[optB88-vdW//rev-vdW-DF2] CH3CHCHN(CH3)CH3(ads) on Ni2Al3(10-11) with Al termination (remark: the same calculation in rev-vdW-DF2 missed its lab check on binding energies): ΔG of adsorption at 200 °C and a pressure of 10 Pa, harmonic adsorbate model = -0.79 eV, ΔG of adsorption at 300 °C and a pressure of 10 Pa, harmonic adsorbate model = -0.48 eV, ΔG of adsorption at 400 °C and a pressure of 10 Pa, harmonic adsorbate model = -0.17 eV
[optB88-vdW//rev-vdW-DF2] PF3(ads) on NiAl(100) with Al termination (remark: the same calculation in rev-vdW-DF2 missed its lab check on binding energies): ΔG of adsorption at 200 °C and a pressure of 10 Pa, harmonic adsorbate model = -1.21 eV, ΔG of adsorption at 300 °C and a pressure of 10 Pa, harmonic adsorbate model = -0.97 eV, ΔG of adsorption at 400 °C and a pressure of 10 Pa, harmonic adsorbate model = -0.73 eV
[rev-vdW-DF2] W(110) with adsorbed CH3C(CH2)OH (remark: this method missed its lab check on binding energies): ΔG of adsorption at 200 °C and a pressure of 10 Pa, harmonic adsorbate model = -0.71 eV, ΔG of adsorption at 300 °C and a pressure of 10 Pa, harmonic adsorbate model = -0.42 eV, ΔG of adsorption at 400 °C and a pressure of 10 Pa, harmonic adsorbate model = -0.13 eV
[r2SCAN+rVV10//rev-vdW-DF2] AlHF2 adsorbed on Al/Ru-terminated RuAl(110) (remark: the same calculation in rev-vdW-DF2 missed its lab check on binding energies; the slab's lower magnetic state isn't used): ΔG of adsorption at 200 °C and a pressure of 10 Pa, harmonic adsorbate model = -1.80 eV, ΔG of adsorption at 300 °C and a pressure of 10 Pa, harmonic adsorbate model = -1.55 eV, ΔG of adsorption at 400 °C and a pressure of 10 Pa, harmonic adsorbate model = -1.30 eV
[optB88-vdW//rev-vdW-DF2] adsorbed 1,3-C6H8 (cyclohexadiene) on Ir(100), chd: 1,3-cyclohexadiene (remark: the same calculation in rev-vdW-DF2 missed its lab check on binding energies): ΔG of adsorption at 200 °C and a pressure of 10 Pa, harmonic adsorbate model = -1.46 eV, ΔG of adsorption at 300 °C and a pressure of 10 Pa, harmonic adsorbate model = -1.17 eV, ΔG of adsorption at 400 °C and a pressure of 10 Pa, harmonic adsorbate model = -0.88 eV
[rev-vdW-DF2] SiCl3N(CH3)2 adsorbed on the Si/Ti-terminated Ti5Si3(0001) surface (remark: this method missed its lab check on binding energies; the program warned about an electronic state; some starts fell apart, so it may be short-lived): ΔG of adsorption at 200 °C and a pressure of 10 Pa, harmonic adsorbate model = 0.37 eV, ΔG of adsorption at 300 °C and a pressure of 10 Pa, harmonic adsorbate model = 0.66 eV, ΔG of adsorption at 400 °C and a pressure of 10 Pa, harmonic adsorbate model = 0.95 eV
[rev-vdW-DF2] Rh(100) with adsorbed SiHF3 (remark: this method missed its lab check on binding energies; some starts fell apart, so it may be short-lived): ΔG of adsorption at 200 °C and a pressure of 10 Pa, harmonic adsorbate model = 0.88 eV, ΔG of adsorption at 300 °C and a pressure of 10 Pa, harmonic adsorbate model = 1.10 eV, ΔG of adsorption at 400 °C and a pressure of 10 Pa, harmonic adsorbate model = 1.31 eV
[r2SCAN+rVV10//rev-vdW-DF2] atomic iodine adsorbed on platinum (111) (remark: the same calculation in rev-vdW-DF2 missed its lab check on binding energies): ΔG of adsorption at 200 °C and a pressure of 10 Pa, harmonic adsorbate model = -2.23 eV, ΔG of adsorption at 300 °C and a pressure of 10 Pa, harmonic adsorbate model = -2.02 eV, ΔG of adsorption at 400 °C and a pressure of 10 Pa, harmonic adsorbate model = -1.81 eV
[rev-vdW-DF2] Al(C2H5)2Cl adsorbed on the Al/Ir-terminated IrAl(110) surface (remark: this method missed its lab check on binding energies): ΔG of adsorption at 300 °C and a pressure of 10 Pa, harmonic adsorbate model = -0.36 eV, ΔG of adsorption at 400 °C and a pressure of 10 Pa, harmonic adsorbate model = -0.07 eV
[r2SCAN+rVV10//rev-vdW-DF2] SiCl3F adsorbed on Ni/Si-terminated NiSi(010) (axes b < a < c) (remark: the same calculation in rev-vdW-DF2 missed its lab check on binding energies): ΔG of adsorption at 200 °C and a pressure of 10 Pa, harmonic adsorbate model = 0.77 eV, ΔG of adsorption at 300 °C and a pressure of 10 Pa, harmonic adsorbate model = 1.01 eV, ΔG of adsorption at 400 °C and a pressure of 10 Pa, harmonic adsorbate model = 1.24 eV
[rev-vdW-DF2] HF adsorbed on silicon-terminated ZrSi2(021) (lattice axes c < a < b) (remark: this method missed its lab check on binding energies): ΔG of adsorption at 200 °C and a pressure of 10 Pa, harmonic adsorbate model = 0.57 eV, ΔG of adsorption at 300 °C and a pressure of 10 Pa, harmonic adsorbate model = 0.78 eV, ΔG of adsorption at 400 °C and a pressure of 10 Pa, harmonic adsorbate model = 1.00 eV
[r2SCAN+rVV10//rev-vdW-DF2] cyclo[CH(SiCl3)CHCHCHCH] adsorbed on Si-terminated HfSi(210) (axes b < c < a) (remark: the same calculation in rev-vdW-DF2 missed its lab check on binding energies): ΔG of adsorption at 200 °C and a pressure of 10 Pa, harmonic adsorbate model = 0.14 eV, ΔG of adsorption at 300 °C and a pressure of 10 Pa, harmonic adsorbate model = 0.41 eV, ΔG of adsorption at 400 °C and a pressure of 10 Pa, harmonic adsorbate model = 0.69 eV